Calculated properties

the transition state of the gas-phase protolysis Ru(CH3)Cp(CO)2 + HBr → RuCpBr(CO)2 + CH4, singlet path, step 1 of 2 by ωB97X-D3(BJ) -> Ru-C distance (bond that the reaction breaks) 2.28 Å, Ru-C Mayer bond order (bond that the reaction breaks) 0.64, H-Br distance (bond that the reaction breaks) 1.85 Å, H-Br Mayer bond order (bond that the reaction breaks) 0.48, Ru-Br distance (bond that the reaction forms) 3.52 Å, Ru-Br Mayer bond order (bond that the reaction forms) 0.10